r²SCAN predicts that NbMoPt₆ (space group P6̄m2) (-2% axial strain in the [0001] direction) has a mean transverse normal strain of 0.610 %.